compound & symmetry & functional & remark & heat of formation [eV/atom] \\
\hline
Mo3ReS8 & Pmm2 & DFT-PBE & doubtful: it includes the strain energy of another functional's geometry & -0.71 \\
Sc2InHf2N5 & R-3m & DFT-PBE & - & -1.48 \\
PbMg2SeTe2 & Cm & r²SCAN+rVV10 & doubtful: it includes the strain energy of another functional's geometry & -0.85 \\
WReS2Se2 & P-6m2 & DFT-r2SCAN & doubtful: it includes the strain energy of another functional's geometry & -0.46 \\